First-principles data

Formula; Symmetry; Functional; a [Å]; Unit-cell parameter c [Å]
tetragonal KMn₄F₁₃; I-4, No. 82; PBE+U; 9.799; 4.857